compound & symmetry & case & method & remark & result \\
\hline
Re5As4 & I4/m, #87 & - & PET-OMAD-S (machine-learned potential) & - & volume 16.6 Å³/atom \\
ScAlN2 & P3m1 & - & PET-OMat-S+D3(BJ) (machine-learned potential) & - & formation energy -1.59 eV/atom \\
ZrPtSi & F-43m & -1% biaxial strain in the (001) plane & LDA & without LO-TO splitting & highest zone-center phonon frequency 280 cm-1 \\
Cs2NaCoF6 & Fm-3m, #225 & -0.5% uniaxial strain parallel to [111] & PET-OMat-S (machine-learned potential) & - & energy relative to the unstrained cell 0.079 meV/atom; uniaxial stress, positive in tension -0.297 GPa \\